Task: estimate the LAK on r2SCAN geometries result for a Zn atom (bonded to 3 O; to 4 O without the defect; 1.71 Å from the defect) at an O vacancy (charge 0; the missing O was bonded to 1 In and 3 Zn; nearest metals Zn at 1.6 Å, Zn at 1.7 Å, In at 2.2 Å, Zn at 2.6 Å and Zn at 3.1 Å) in amorphous In-Zn mixed oxide with a molar In-to-Zn ratio of 1:5 (remark: such values missed their lab check; a learned potential made the glass).
Answer: electric quadrupole interaction constant C_Q(⁶⁷Zn) -20.4 MHz

Q: What does LDA give for monolayer PtSe2 on monolayer HfSe2 (parallel, AbC AbC → AbC BcA sliding) (stacking listed bottom to top, anions in uppercase, layers strained to a common in-plane lattice constant) (remark: not checked against measurements; the LDA lacks long-range dispersion)?
A: The interlayer binding energy (in AbC AbC stacking) is 15.46 meV/Å².

Q: What does r2SCAN+rVV10 give for the reaction Hf(NMe2)4 → C8H23HfN4* + H* (by C-H scission; Hf(NMe2)4 = tetrakis(dimethylamido)hafnium) at a full inhibitor layer of 2,2,6,6-tetramethyl-3,5-heptanedione (enol) (bound by Hthd → C11H19O2* + ½ H2; 1.3 per nm²) on clean W(110) surface (1.48 nm² surface unit cell)?
A: The qB(reacting W, TS) from Bader charge analysis is 0.15 e, the qB(reacting C, TS) from Bader charge analysis is 0.47 e and the qB(reacting H, TS) from Bader charge analysis is -0.33 e.

Q: What does r2SCAN give for a Ga atom (with a share of the trapped electrons; neighbours O at 1.90, 1.99, 2.00 and 2.20 Å; nearest metal Zn at 2.45 Å; 2.6 Å from the defect) at interstitial H (charge -1; as a hydroxyl; nearest metals Ga at 2.5 Å, Ga at 2.6 Å, Ga at 2.6 Å, Ga at 2.6 Å and In at 2.6 Å) in amorphous oxide with a metal composition of In:Ga:Zn = 1:2:1 (remark: a learned potential made the glass; metals trap two of the electrons, and in HSE06 such forms are almost never as stable as charge +1)?
A: The change in atomic-sphere s occupancy Δns (same atom, with the defect minus without) is 0.08.